DFT results

Task: estimate the DFT (PBE) result for intermetallic Cr₃Ni₉Ga₄ (space group Pm-3m, No. 221).
Answer: maximum local spin moment 2.750 μB